Simulation summary

compound	symmetry	system	theory	result	lab value
RuB	Cmcm	-	r²SCAN	net magnetic moment μ 0.00 μ_B/atom	-
TlPb2Te2Br	I4/mmm	-	r2SCAN+rVV10	net magnetic moment μ 0.00 μ_B/atom	-
Ti3C2O2	R-3m	-	r2SCAN+rVV10	transport spin polarisation P_t (negative for minority spin) 0.0 %; root-mean-square band velocity at E_F 3.98 10⁵ m/s; lowest Drude plasma frequency in any crystal direction 0.57 eV; ρ × λ 50.0 10⁻¹⁶ Ω m²; ρ × λ (best axis) 35.2 10⁻¹⁶ Ω m²; ρ_0λ along the worst transport axis 312.1 10⁻¹⁶ Ω m²	-
α-GeSe	Pnma	-	r²SCAN	DOS effective mass of electrons m_de 0.69 mₑ; lightest principal electron mass 0.07 mₑ; m*_e along the heaviest axis 2.26 mₑ; splitting between the lowest and next conduction bands at the conduction band minimum 2.33 eV; hole density-of-states effective mass 0.66 mₑ; effective hole mass m_h* along the direction of smallest mass 0.27 mₑ	-
CaRh2Ge2	I4/mmm	-	r2SCAN, for the best-conducting or the mean polarisation	lowest plasmon excitation energy (polarization-averaged or polarized along the best-conducting direction) 14.58 eV	-
BaLaAgCl6	P-6	-	r²SCAN	ΔE_f -2.36 eV/atom	-
YSbTe	P4/nmm	-	r2SCAN+rVV10	mean atomic volume 27.9 Å3/atom	-
Na3LuTiO5	P1	-	HSE06, of the electrons alone, at long wavelengths	birefringence Δn 0.212; refractive index 1.851	-
Th2Bi	I4/mcm	-	r²SCAN	net magnetic moment μ 0.00 μ_B/atom	-
TaO2I	Cmcm	temperature: 300	r2SCAN+rVV10	lattice thermal conductivity along the most conductive direction at room temperature (dispersion-corrected r2SCAN) 20.4 W m⁻¹ K⁻¹; lowest principal lattice thermal conductivity at room temperature from the phonon Boltzmann equation with r2SCAN force constants 1.32 W m⁻¹ K⁻¹; lattice thermal conductivity anisotropy κ_max/κ_min at room temperature (dispersion-corrected r2SCAN) 15.4; r2SCAN-BTE orientationally averaged lattice thermal conductivity at room temperature in the isotopically pure limit 12.60 W m⁻¹ K⁻¹; mean phonon Γ/ω (r2SCAN+vdW, 300 K) 1.6 %; relative coherence contribution to the lattice thermal conductivity at room temperature (BTE, r2SCAN) 1 %	-
NiMn4S5	I4/m	-	HSE	theoretical band gap E_g 2.21 eV	-
Mg2PtCu	Fm-3m	wavelength: 532, thickness: 10	PBEsol, from the optical spectrum	intraband plasma energy ħω_p 7.61 eV	-
SrBr2·H2O	Pnma	-	r2SCAN+rVV10	ΔE_f -1.79 eV/atom	formation enthalpy = -246.2 kcal/mol for SrBr2(H2O)1 (single crystal, 298 K)
Mg4Ru3B5	C2	-	r²SCAN	mean atomic volume 12.2 Å3/atom	-
Sc3PdC4	Immm	-	r²SCAN	theoretical band gap E_g 0.00 eV	-
Zr2InH2	I4/mmm	-	phonons alone in r2SCAN, at 300 K	electron MFP at room temperature from r²SCAN 3.6 nm	-